{"compound": "free film of non-polar orthorhombic (Pbcn) Hf0.5Zr0.5O2", "system": "with water at a chemical potential of -1.0 eV from a free molecule's energy at 0 K, from bulk and surface energies alone", "method": "one-shot HSE06 on r²SCAN+rVV10 orbitals and geometries", "remark": "the same calculation in r2SCAN+rVV10 missed its lab check; rough under about 2 nm", "thickness below which it is more stable than the monoclinic (P21/c) phase (at that phase's density) [nm]": 0.70}